First-principles data

With r2SCAN meta-GGA, we obtain for B on O's site in hexagonal La2O3 (P-3m1) (on the 1a site with 6 La + 6 O neighbours at a mean 2.94 Å) a distance from the B atom to its nearest neighbour, La (charge -3) of 2.70 Å and a displacement of the B atom from the lattice site (charge -3) of 0.00 Å.